Q: What does r2SCAN+rVV10 with HSE06 band edges give for an oxygen-on-sulfur substitution (O_S) in stibnite-type bismuth sulfide (4c site (0.21, 0.25, 0.31), most favorable growth conditions for this defect) (remark: further charges may be stable)?
A: The defect formation energy at mid-gap is 0.54 eV.